{"formula": "Be3Cl8Ge4MgS8", "sg": "Cc, No. 9", "xc": "DFT (r2SCAN)", "density [g/cm³]": 2.45, "decomposition energy ΔE_d (compound minus competing phases) [meV per atom]": 19, "cohesive energy (E_coh) [eV per atom]": 3.68}
{"formula": "Mg2SeS", "sg": "P-4m2", "xc": "r2SCAN+rVV10", "density [g/cm³]": 2.74, "decomposition energy ΔE_d (compound minus competing phases) [meV per atom]": 48, "cohesive energy (E_coh) [eV per atom]": 3.89}
{"formula": "AsCoNa", "sg": "P4/nmm, No. 129", "xc": "DFT (r2SCAN)", "density [g/cm³]": 4.98, "decomposition energy ΔE_d (compound minus competing phases) [meV per atom]": 19, "cohesive energy (E_coh) [eV per atom]": 3.22, "density of states at the Fermi energy [per eV per atom]": 0.64}
{"formula": "MgO6SnTe", "sg": "P42nm, No. 102", "xc": "DFT (r2SCAN)", "density [g/cm³]": 5.98, "cohesive energy (E_coh) [eV per atom]": 4.53}
{"formula": "ordered Cd0.5Zn0.5As2", "sg": "P21/c, No. 14", "xc": "r2SCAN+rVV10", "density [g/cm³]": 5.30, "decomposition energy ΔE_d (compound minus competing phases) [meV per atom]": 34, "cohesive energy (E_coh) [eV per atom]": 2.67}
{"formula": "HfTaNi", "sg": "P4/mbm", "xc": "DFT (r2SCAN)", "density [g/cm³]": 14.08, "decomposition energy ΔE_d (compound minus competing phases) [meV per atom]": 82, "cohesive energy (E_coh) [eV per atom]": 6.58, "density of states at the Fermi energy [per eV per atom]": 0.94}
{"formula": "Au5Fe2Ir", "sg": "P4/mmm, No. 123", "xc": "DFT (r2SCAN)", "density [g/cm³]": 16.84, "decomposition energy ΔE_d (compound minus competing phases) [meV per atom]": 40, "cohesive energy (E_coh) [eV per atom]": 4.22, "density of states at the Fermi energy [per eV per atom]": 0.33}
{"formula": "Cu3O2Rb", "sg": "P-3m1, No. 164", "xc": "r2SCAN+U", "density [g/cm³]": 4.42, "decomposition energy ΔE_d (compound minus competing phases) [meV per atom]": 0}
{"formula": "Cu2SbSe2Te", "sg": "Imm2, No. 44", "xc": "DFT (r2SCAN)", "density [g/cm³]": 5.79, "decomposition energy ΔE_d (compound minus competing phases) [meV per atom]": 87, "cohesive energy (E_coh) [eV per atom]": 3.05, "density of states at the Fermi energy [per eV per atom]": 0.59}
{"formula": "B2Be13LiPd2", "sg": "Amm2, No. 38", "xc": "DFT (r2SCAN)", "density [g/cm³]": 3.85, "cohesive energy (E_coh) [eV per atom]": 4.17, "density of states at the Fermi energy [per eV per atom]": 0.156}
{"formula": "Be2CoNi", "sg": "Fm-3m, No. 225", "xc": "DFT (r2SCAN)", "density [g/cm³]": 6.60, "decomposition energy ΔE_d (compound minus competing phases) [meV per atom]": -4, "cohesive energy (E_coh) [eV per atom]": 4.60, "density of states at the Fermi energy [per eV per atom]": 0.33}
{"formula": "Cu2ZnSiTeSe3", "sg": "Cm", "xc": "DFT (r2SCAN)", "density [g/cm³]": 5.42, "decomposition energy ΔE_d (compound minus competing phases) [meV per atom]": 30, "cohesive energy (E_coh) [eV per atom]": 3.38}